First-principles data

crystal, functional, result
"B_Si at the a-Ti0.50Si0.50/Si contact (sample 14, plane 2, site 4, neighbours: 3 Ti, 3 Si)", "r²SCAN (our DFT code, unrelaxed)", E_seg (bulk → site) -0.71 eV; electron SBH shift 0.114 eV
sulfur incorporated in the film on the Si site surrounded by 7 Ti and 2 Si atoms (site 24) in wide sample 6 of silicon contacted with amorphous Ti0.50Si0.50, HSE06 with spin–orbit coupling, E_seg (bulk → site) -2.24 eV; electron SBH shift -0.025 eV
"Ga_Si defect at film site 4 of Si/a-Ti0.50Si0.50 interface sample 15 (coordination environment: 6 Ti, 2 Si)", "r²SCAN (our DFT code, on VASP's structure)", E_seg (bulk → site) -0.79 eV; electron SBH shift -0.091 eV
"B_Si at the a-Co0.50Si0.50/Si contact (sample 1, plane 1, site 1, neighbours: 3 Co, 2 Si)", "r²SCAN (our DFT code, on VASP's structure, k points: 4)", E_seg (bulk → site) -0.12 eV; electron SBH shift 0.01 eV
"Sn for Si in plane 3 (site 1, with 4 Si as neighbours) at a contact of amorphous Mo0.33Si0.67 on Si, sample 3", "r²SCAN (VASP, relaxed, k points: 4, spin orbit: False)", E_seg (bulk → site) 0.18 eV; electron SBH shift -0.102 eV; dopant-induced volume change 6.38 Å^3
"Se_Si at the a-Ti0.50Si0.50/Si contact (sample 14, plane 2, site 2, neighbours: 2 Ti, 3 Si)", "r²SCAN (VASP, relaxed, k points: 4)", E_seg (bulk → site) -1.46 eV; electron SBH shift 0.142 eV; dopant-induced volume change -5.28 Å^3
"P for Si in plane 2 (site 1, with 4 Si as neighbours) at a contact of amorphous Ti0.33Si0.67 on Si, sample 3", HSE06 with spin–orbit coupling, E_seg (bulk → site) -0.79 eV; electron SBH shift -0.544 eV
"interstitial P in the amorphous film of an a-Ti0.50(Si,Ge)0.50/Si0.5Ge0.5 contact (site 1, 1 Ti, 2 Ge and 4 Si neighbors, sample 14)", "r²SCAN (VASP, relaxed, cells: 2)", E_seg (bulk → site) 1.00 eV; electron SBH shift -0.047 eV; dopant-induced volume change 12.2 Å^3
"interstitial C in the amorphous film of an a-Ti0.50(Si,Ge)0.50/Si0.5Ge0.5 contact (site 2, 3 Ti, 1 Ge and 4 Si neighbors, sample 16)", HSE06 with spin–orbit coupling, E_seg (bulk → site) -0.69 eV; electron SBH shift 0.116 eV
"Ga-for-Si substitution in layer 2 of wide a-Ti0.50(Si,Ge)0.50/Si0.5Ge0.5 interface sample 6 (site 3, NN: 2 Ge + 2 Si)", HSE06 with spin–orbit coupling, E_seg (bulk → site) -0.44 eV; electron SBH shift 0.207 eV
"B_Ge substitutional defect with 3 Ti, 2 Ge and 1 Si neighbours in the a-Ti0.33(Si,Ge)0.67 contact layer on Si0.5Ge0.5 (site 5 of sample 4)", HSE06 with spin–orbit coupling, E_seg (bulk → site) 0.01 eV; electron SBH shift 0.028 eV
"substitutional Al on Si site 2 of plane 2, with 4 Si nearest neighbors, in sample 4 of an amorphous Ti0.33Si0.67 contact to Si", "r²SCAN (VASP, relaxed)", E_seg (bulk → site) -0.48 eV; electron SBH shift 0.410 eV; dopant-induced volume change 1.39 Å^3
"As for Si in the film (site 3, with 7 Ti and 2 Si as neighbours) at a contact of amorphous Ti0.50(Si,Ge)0.50 on Si0.5Ge0.5, sample 2", "r²SCAN (VASP, unrelaxed)", E_seg (bulk → site) -0.78 eV; electron SBH shift -0.005 eV
"As_Si defect at film site 12 of Si/a-Ti0.33Si0.67 interface sample 1 (coordination environment: 4 Ti, 4 Si)", HSE06 with spin–orbit coupling, E_seg (bulk → site) -0.54 eV; electron SBH shift 0.01 eV
"substitutional Sb on Si site 1 of plane 5, with 4 Si nearest neighbors, in sample 14 of an amorphous Ti0.50Si0.50 contact to Si", "r²SCAN (our DFT code, unrelaxed, k points: 2, spin orbit: False)", E_seg (bulk → site) 0.04 eV; electron SBH shift -0.787 eV
"S dopant occupying the Ge position surrounded by 7 Ti and 2 Si within amorphous Ti0.62(Si,Ge)0.38 in contact with Si0.5Ge0.5 (site 6 of sample 4)", HSE06 with spin–orbit coupling, E_seg (bulk → site) -2.95 eV; electron SBH shift -0.028 eV
"B for Si in the film (site 1, with 3 Hf and 3 Si as neighbours) at a contact of amorphous Hf0.50Si0.50 on Si, sample 4", HSE06 with spin–orbit coupling, E_seg (bulk → site) -0.93 eV; electron SBH shift -0.120 eV
"Al for Si in plane 5 (site 1, with 1 Ge and 3 Si as neighbours) at a contact of amorphous Ti0.33(Si,Ge)0.67 on Si0.5Ge0.5, sample 4", HSE06 with spin–orbit coupling, E_seg (bulk → site) -0.37 eV; electron SBH shift 1.017 eV
"Sb-doped a-Ti0.33(Si,Ge)0.67/Si0.5Ge0.5 junction (dopant in place of Ge at film site 1, adjacent to 1 Ti and 4 Ge, sample 2)", "r²SCAN (VASP, unrelaxed, cutoff ev: 450, datasets: semicore, spin orbit: False)", E_seg (bulk → site) -1.19 eV; electron SBH shift -0.209 eV
"amorphous Ti0.50Si0.50 contact on Si (sample 1) with In at void site 1 of the film, next to 2 Ti and 8 Si atoms", HSE06 with spin–orbit coupling, E_seg (bulk → site) -1.43 eV; electron SBH shift 0.103 eV
"Sn for Si in plane 1 (site 1, with 3 Ti and 3 Si as neighbours) at a contact of amorphous Ti0.50Si0.50 on Si, sample 7", "r²SCAN (VASP, relaxed, force limit: 0.04, spin orbit: False)", E_seg (bulk → site) -0.46 eV; electron SBH shift -0.039 eV; dopant-induced volume change 8.11 Å^3
"substitutional Ga on Si site 3 of plane 3, with 4 Si nearest neighbors, in sample 4 of an amorphous Ni0.50Si0.50 contact to Si", "r²SCAN (VASP, unrelaxed)", E_seg (bulk → site) -0.16 eV; electron SBH shift 0.380 eV
"B for Si in plane 1 (site 1, with 4 Si as neighbours) at a contact of amorphous Ni0.50Si0.50 on Si, sample 3", "r²SCAN (our DFT code, unrelaxed, k points: 2)", E_seg (bulk → site) -0.08 eV; electron SBH shift 0.198 eV
"substitutional Se on Si site 2 of plane 3, with 4 Si nearest neighbors, in sample 4 of an amorphous Ni0.50Si0.50 contact to Si", HSE06 with spin–orbit coupling, E_seg (bulk → site) -1.46 eV; electron SBH shift -0.949 eV